DFT results

[DFT-r2SCAN] TiPdSi in Pnma: electrons per atom (filled shells, Ti 3d) = 2.9, band centre from the Fermi level (filled shells, Ti 3d) = -1.79 eV, electrons per atom (filled shells, Pd 4d) = 9.2, band centre from the Fermi level (filled shells, Pd 4d) = -4.29 eV, electrons per atom (filled shells, Si 3p) = 3.1, band centre from the Fermi level (filled shells, Si 3p) = -3.55 eV
[DFT-r2SCAN] Sr₃ErRhO₆ in R-3c: bulk modulus = 120 GPa
[DFT-r2SCAN] Mg₄AgZn in I422: field gradient Vzz (Mg) = 1.03 ×10²¹ V/m², field gradient's asymmetry (Mg) = 0.87, quadrupole coupling size (Mg) = 4.96 MHz, highest NQR line (Mg) = 1.34 MHz, field gradient Vzz (Ag) = -5.48 ×10²¹ V/m², field gradient's asymmetry (Ag) = 0.00
[DFT-r2SCAN] Ru₄PdAl₅ in P4/mmm: resistivity times mean free path along worst axis = 19.7 ×10⁻¹⁶ Ω m²
[DFT-r2SCAN] CuGe₂P₃ in Imm2: sunlight absorbed by an opaque piece = 60 %, daylight through a 10 nm film = 29 %, width of hyperbolic range = 0.00 eV, mean interband ε2 from 800 to 2500 nm = 2.8
[r²SCAN+rVV10] GdPSeS₃ in P2₁/m (remark: Some of its fitted couplings may be false, so none of these values can be relied on): Curie Weiss temperature = -1.3 K
[DFT-r2SCAN] Ti₃Zn₄Ga₂ in C2/m: nearest neighbours (Zn–Zn) = 2.40 Å, nearest neighbours (Zn–Ga) = 2.44 Å, nearest neighbours (Ti–Zn) = 2.82 Å
[DFT-r2SCAN] CaBeB₁₄ in Imma: volume = 7.7 Å³ per atom